Computed values

a-GeSiS (atomic ratio Ge:Si:S = 22:23:55); r²SCAN with HSE06's shift (remark: a learned potential made the glass); refractive index at 1550 nm: 2.446
a-SnSeS (atomic ratio Sn:Se:S = 8:81:11); r²SCAN with HSE06's shift (remark: a learned potential made the glass); refractive index at 1550 nm: 2.614
amorphous Ge15Te55S24Se6; r²SCAN with HSE06's shift (remark: a learned potential made the glass); refractive index at 1550 nm: 3.563
a-SiAsTe (atomic ratio Si:As:Te = 14:35:51); r²SCAN with HSE06's shift (remark: a learned potential made the glass); refractive index at 1550 nm: 3.543
a-GeSbTeSe (atomic ratio Ge:Sb:Te:Se = 43:23:16:18); r²SCAN with HSE06's shift (remark: a learned potential made the glass); refractive index at 1550 nm: 4.673
amorphous Ge24As14Sb6Te56; r²SCAN with HSE06's shift (remark: a learned potential made the glass); refractive index at 1550 nm: 4.223
amorphous Ge25Se38Te37; r²SCAN with HSE06's shift (remark: a learned potential made the glass); refractive index at 1550 nm: 3.153
amorphous Ge40S29Se19Te12; r²SCAN with HSE06's shift (remark: a learned potential made the glass); refractive index at 1550 nm: 2.860
a-GeTeSeS (atomic ratio Ge:Te:Se:S = 22:5:66:7); r²SCAN with HSE06's shift (remark: a learned potential made the glass); refractive index at 1550 nm: 2.508
a-SbS (atomic ratio Sb:S = 44:56); r²SCAN with HSE06's shift (remark: a learned potential made the glass); refractive index at 1550 nm: 2.965
a-GeTeSe (atomic ratio Ge:Te:Se = 42:19:39); r²SCAN with HSE06's shift (remark: a learned potential made the glass); refractive index at 1550 nm: 3.507
a-GaSbTe (atomic ratio Ga:Sb:Te = 22:36:42); r²SCAN with HSE06's shift (remark: a learned potential made the glass); refractive index at 1550 nm: 4.530
a-GaAgTe (atomic ratio Ga:Ag:Te = 25:5:70); r²SCAN with HSE06's shift (remark: a learned potential made the glass); refractive index at 1550 nm: 4.165
a-GaSiAsTe (atomic ratio Ga:Si:As:Te = 16:18:6:60); r²SCAN with HSE06's shift (remark: a learned potential made the glass); refractive index at 1550 nm: 3.292
a-GeAsTeSe (atomic ratio Ge:As:Te:Se = 31:13:44:12); r²SCAN with HSE06's shift (remark: a learned potential made the glass); refractive index at 1550 nm: 4.119
a-GeSbTeSe (atomic ratio Ge:Sb:Te:Se = 7:23:24:46); r²SCAN with HSE06's shift (remark: a learned potential made the glass); refractive index at 1550 nm: 3.649